The B interstitial (B_i) in baddeleyite-type hafnia (net spin 0 μB at charge +3 and 1 μB at charge +2, in a metastable form at charge +2) was studied in HISS (remark: one charge is never the lowest (negative U); from an extrapolated curve; such values missed their lab check), where its relaxation energy (charge +2, from the geometry of charge +3) equals 1.04 eV and its Huang Rhys factor (charge +2, from the geometry of charge +3) equals 31.
The C interstitial (C_i) in low quartz (silicon dioxide) (net spin 1 μB at charge +1 and 0 μB at charge 0) was studied in DD-r2SCAN (remark: one charge is never the lowest (negative U); the same atoms are lower as another defect; such values missed their lab check), where its relaxation energy (charge +1, from the geometry of charge 0) equals 1.27 eV, its Huang Rhys factor (charge +1, from the geometry of charge 0) equals 20, its effective phonon energy (charge +1, along the +1/0 configuration coordinate) equals 53 meV, its relaxation energy (charge 0, from the geometry of charge +1) equals 1.40 eV, its Huang Rhys factor (charge 0, from the geometry of charge +1) equals 20 and its effective phonon energy (charge 0, along the +1/0 configuration coordinate) equals 61 meV.
Pt on Ga's site in wurtzite GaN (P63mc) (net spin 2 μB at charge -1 and 1 μB at charge -2) was studied in HISS (remark: such values missed their lab check), where its relaxation energy (charge -1, from the geometry of charge -2) equals 0.90 eV, its Huang Rhys factor (charge -1, from the geometry of charge -2) equals 41, its effective phonon energy (charge -1, along the -1/-2 configuration coordinate) equals 19 meV, its relaxation energy (charge -2, from the geometry of charge -1) equals 0.77 eV, its Huang Rhys factor (charge -2, from the geometry of charge -1) equals 42 and its effective phonon energy (charge -2, along the -1/-2 configuration coordinate) equals 16 meV.
Within r2SCAN, the Ga-vacancy pair (Ga_Si–V_C) in 4H-silicon carbide (on the hexagonal site of Si and the quasi-cubic site of C, net spin 0 μB at charge +1 and 1 μB at charge 0) (remark: such values missed their lab check) is found to have a relaxation energy (charge +1, from the geometry of charge 0) of 0.47 eV, a Huang Rhys factor (charge +1, from the geometry of charge 0) of 10, an effective phonon energy (charge +1, along the +1/0 configuration coordinate) of 41 meV, a relaxation energy (charge 0, from the geometry of charge +1) of 0.43 eV, a Huang Rhys factor (charge 0, from the geometry of charge +1) of 9.5 and an effective phonon energy (charge 0, along the +1/0 configuration coordinate) of 40 meV.
Sb on N's site in beta-Si3N4 (P63/m) (on the N site with 3 Si neighbours at a mean 1.74 Å, net spin 1 μB at charge +3 and 0 μB at charge +2, in a metastable form at charge +2) was studied in DD-r2SCAN (remark: it has rearranged away from the named sites; such values missed their lab check), where its relaxation energy (charge +3, from the geometry of charge +2) equals 0.83 eV, its Huang Rhys factor (charge +3, from the geometry of charge +2) equals 19, its effective phonon energy (charge +3, along the +3/+2 configuration coordinate) equals 36 meV, its relaxation energy (charge +2, from the geometry of charge +3) equals 0.88 eV, its Huang Rhys factor (charge +2, from the geometry of charge +3) equals 19 and its effective phonon energy (charge +2, along the +3/+2 configuration coordinate) equals 38 meV.
A substitutional Cu atom (Cu_Si) in silicon (net spin 0 μB at charge -1 and 1 μB at charge -2) was studied in HSE06 (remark: the spin is unsure; such values missed their lab check), where its relaxation energy (charge -1, from the geometry of charge -2) equals 0.11 eV, its Huang Rhys factor (charge -1, from the geometry of charge -2) equals 4.9, its effective phonon energy (charge -1, along the -1/-2 configuration coordinate) equals 22 meV, its relaxation energy (charge -2, from the geometry of charge -1) equals 0.11 eV, its Huang Rhys factor (charge -2, from the geometry of charge -1) equals 5.0 and its effective phonon energy (charge -2, along the -1/-2 configuration coordinate) equals 21 meV.
Within HSE06, a S dopant on an O site (S_O) in IGZO (P2/m) (with its cations ordered, on the O site with 2 Ga + 2 Zn neighbours at a mean 2.03 Å, net spin 0 μB at charge +2 and 1 μB at charge +1, in a metastable form at charge +2) (remark: one charge is never the lowest (negative U); a lower electronic state was found; such values missed their lab check) is found to have a relaxation energy (charge +2, from the geometry of charge +1) of 1.75 eV.
A Cu dopant on a Hf site (Cu_Hf) in HZO (Pc) (net spin 2 μB at charge -1 and 1 μB at charge -2) was studied in HISS (remark: such values missed their lab check), where its relaxation energy (charge -1, from the geometry of charge -2) equals 1.06 eV, its Huang Rhys factor (charge -1, from the geometry of charge -2) equals 20, its effective phonon energy (charge -1, along the -1/-2 configuration coordinate) equals 48 meV, its relaxation energy (charge -2, from the geometry of charge -1) equals 1.11 eV, its Huang Rhys factor (charge -2, from the geometry of charge -1) equals 24 and its effective phonon energy (charge -2, along the -1/-2 configuration coordinate) equals 41 meV.
A substitutional Tc impurity at the Ga site in β-Ga2O3 (6-fold O-coordinated Ga site, mean distance 2.00 Å, total magnetic moment 3 μB for q = +1 and 2 μB for q = 0) was studied in HISS (remark: such values missed their lab check), where its relaxation energy (charge +1, from the geometry of charge 0) equals 0.93 eV, its Huang Rhys factor (charge +1, from the geometry of charge 0) equals 15, its effective phonon energy (charge +1, along the +1/0 configuration coordinate) equals 55 meV, its relaxation energy (charge 0, from the geometry of charge +1) equals 0.93 eV, its Huang Rhys factor (charge 0, from the geometry of charge +1) equals 16 and its effective phonon energy (charge 0, along the +1/0 configuration coordinate) equals 54 meV.